Computed values

Task: estimate the WC result for the (010) surface of Rh2B (space group Pnma) (5.7 Å film) (remark: doubtful: it includes the strain energy of another functional's geometry).
Answer: specific surface energy 2.23 J/m2

Task: estimate the DFT (r2SCAN) result for the (100) surface of BaAg2Al2 (space group I4/mmm) (8.9 Å film).
Answer: specific surface energy 0.82 J/m2

Task: estimate the r2SCAN+SOC result for the (101) surface of Ca5Pd4Ag (space group P4/mmm) (6.9 Å film) (remark: doubtful: it includes the strain energy of another functional's geometry).
Answer: specific surface energy 1.11 J/m2

Task: estimate the DFT (r2SCAN) result for the (001) surface of Fe4Pt3Pd2 (space group C2/m) (7.7 Å film).
Answer: specific surface energy 2.03 J/m2

Task: estimate the PET-MAD-S 1.6 (machine-learned potential) result for the (100) surface of CaYSe2F (space group P4/nmm) (5.9 Å film) (remark: doubtful: the cell's symmetry or starting geometry may have kept it from a lower structure).
Answer: specific surface energy 0.91 J/m2

Q: What does mBEEF give for the (0001) facet of trigonal Co2Ga2Sn (space group P-3m1) (thickness t = 4.9 Å) (remark: doubtful: it includes the strain energy of another functional's geometry)?
A: The specific surface energy is 1.53 J/m2.

Q: What does TPSS give for the (010) facet of monoclinic OsBiSe (space group P21/c) (thickness t = 16.0 Å) (remark: doubtful: it includes the strain energy of another functional's geometry)?
A: The specific surface energy is 0.95 J/m2.

Q: What does DFT (r2SCAN) give for the (100) surface of Y2Sc2Ge2N (space group I4/mmm) (8.5 Å film)?
A: The specific surface energy is 1.46 J/m2.